Computed values

According to B3LYP-D4/C-PCM with no outer waters, the monocation [Mn(C6H5O2)(H2O)4]⁺ in water solution (octahedral, sextet, ligand bound by 1 phenolic O and 1 phenolic OH, protonated at coordinated phenolic O; ligand, in any protonation state: catecholate) has a maximum harmonic frequency ω_max of 3833 cm^-1.